crystal	symmetry	case	theory	remark	computed VBM–CBM gap [eV]
Br3FrMn	P63/mmc, No. 194	(10-10) surface plane, 19.8-Å-thick slab	HSE12s	not the ground state	4.58